Calculated properties

| Compound | Space group | Functional | Remark | Total magnetic moment per atom [μ_B/atom] |
|---|---|---|---|---|
| AgAsSe2 | Pbam | r2SCAN | - | 0.00 |
| MgAlSiN3 | P21 | HSE06 | - | 0.00 |
| α-BBO (BaB₂O₄) | - | r2SCAN+rVV10 | - | 0.00 |
| KI₃ | #12 | PBE | - | 0.00 |
| HgNiMn₂O₆ | #148 | PBE | - | 0.00 |
| Sr₂GdNbO₆ | #14 | r2SCAN | the magnetic order is undecided | 0.70 |
| Tm₃Co₄Ni₃B₂ | #12 | PBE | 4f moments left out | 0.00 |
| BaFeAlO4 | C2 | r2SCAN+U | - | 0.00 |
| Pb₂Ge₃O₈ | #12 | PBE | - | 0.00 |
| NH₄PCl₄ | #2 | r2SCAN+D4 | - | 0.00 |
| MnP-type FeP | - | PBE | - | 0.00 |
| Ti₅V₂Re | #139 | r2SCAN | - | 0.00 |
| ScMn₆GaSn₅ | #187 | r2SCAN | the magnetic order is undecided | 0.00 |
| Zr₂Be₃Si | #187 | r2SCAN | - | 0.00 |
| Ba2CaMoO6 | Fm-3m | r2SCAN | - | 0.00 |
| Ga₂HfBr₆ | #162 | r2SCAN+rVV10 | - | 0.00 |